When a substrate-free ZrO2 film 6 cation layers thick, cut parallel to the (001) plane of the monoclinic P21/c crystal (2×1 cell, bare, doped with 2 Al for Zr and 1 O vacancy per 54 Å² cell, dopants in the middle layers) is calculated with r2SCAN on r2SCAN+rVV10 geometries (remark: not checked against measurements; the doped film is only metastable), the E_sol (α-Al2O3 and m-ZrO2 references) is 1.087 eV per Al and the doping-induced change in vacuum-level offset (absolute value) is 0.01 eV. When a substrate-free HfO2 film 6 cation layers thick, cut parallel to the (001) plane of the monoclinic P21/c crystal (2×1 cell, bare, doped with 1 Al for Hf and 1 F for O per 53 Å² cell, dopants in the middle layers) is calculated with r2SCAN+rVV10 (remark: not checked against measurements), the dopant solution energy per Al atom, referenced to α-Al2O3 and HF consumed and monoclinic HfO2 and H2O released is 0.221 eV per Al and the doping-induced change in vacuum-level offset (absolute value) is 0.02 eV.